Within PET-OMAD-S (machine-learned potential), C2 Hf1 Si1 [P63mc] (remark: without LO-TO splitting) is found to have a maximum zone-center phonon frequency (no LO-TO splitting) of 830 cm⁻¹.